First-principles data

formula, symmetry, system, theory, remark, result
Ag4PdNi, Pmmm, -, DFT-r2SCAN, -, density of states N(E) averaged over approximately EF ± 0.2 eV 0.461 states/eV per atom
AlGaAs2, P3m1, +1% (0001) biaxial strain, CHGNet 0.3.0 (machine-learned potential), -, volume per atom 24 Å³/atom
TiZrTe4, P2/m, -1% uniaxial strain parallel to [001], HSE03+SOC, -, calculated VBM–CBM gap 0.0 eV
SrAg4In, F-43m, -, DFT-HSE06, -, density of states N(E) averaged over approximately EF ± 0.2 eV 0.410 states/eV per atom
NbTaCSe2, C2/m, -, r2SCAN+D3(BJ)+SOC, -, calculated VBM–CBM gap 0.0 eV
MnFrCl3, P63/mmc, -, DFT-r2SCAN, not the ground state, magnetic moment per atom 1.0 μB/atom
ZnCuAgGeTe4, I-4, -, EV93, -, density of states N(E) averaged over approximately EF ± 0.2 eV 0.061 states/eV per atom
In2Mg6N, P4/mmm, -, DFT-HSE06, -, calculated VBM–CBM gap 0.0 eV
Sn6Si3Ge, R3m, -, PBEsol+D3, doubtful: it includes the strain energy of another functional's geometry, alloy formation enthalpy from the R3m parent compounds Sn3Ge2 and Sn3Si2 5.943 meV/atom
RhRuTi2, Fm-3m, -, DFT-r2SCAN, -, length of lattice vector a 6.150 angstrom; theoretical density 8.557 g/cm³; average nearest-neighbor distance 2.663 angstrom
Zn2Au4CdMgBa2, C222, -, optPBE-vdW, -, volume per atom 25 Å³/atom
TiHf2S2Se4, P3m1, -3% (0001) biaxial strain, rVV10, without LO-TO splitting, highest-frequency Γ mode without LO–TO splitting 327 cm⁻¹
B2NP, Pmc21, -, r2SCAN+D3(BJ), -, volume per atom 9 Å³/atom
ZnPd2Au, P4/mmm, -, DFT-PBEsol, -, isotropic aggregate VP 4.142 km/s
VMo3Hf2C6, P3m1, -, PET-OMAD-S (machine-learned potential), -, Hill shear modulus 148.2 GPa; polycrystalline Young's modulus (Hill) 377.5 GPa; c11 454.7 GPa; c12 136.7 GPa; c13 225.0 GPa; c33 426.7 GPa
Hf2YN3, P-3m1, -, DFT-PBEsol, -, lowest Γ-point phonon frequency excluding acoustic modes (imaginary reported as negative) 103.9 cm⁻¹